Calculations on the (111) facet of diamond-cubic Ge (space group Fd-3m, No. 227) (film thickness: 6.6 Å, termination: H) with LDA yield an E_surf with the bulk solid and H2 molecules as reference states of 0.161 J/m^2.

Calculations on the (100) surface of SiGe (space group Iba2) (13.5 Å film, hydrogen-capped) with r2SCAN yield an E_surf with the bulk solid and H2 molecules as reference states of 0.138 J/m^2.